Computed values

rev-vdW-DF2 gives a sheet of NbSeTe (P-3m1) (1 layer) (remark: doubtful) a work function φ of 5.5 eV.

r2SCAN meta-GGA predicts that the (001) surface of Te11Se (C2) (17.7 Å film) has a work function φ of 4.8 eV.

DFT (PBEsol) gives orthorhombic NiPtSi2(100) surface (Pmn21) (film thickness 5.2 Å) a work function φ of 4.8 eV.

DFT (PBEsol) predicts that orthorhombic AlInCu(110) surface (Fmmm) (film thickness 6.6 Å) has a work function φ of 4.3 eV.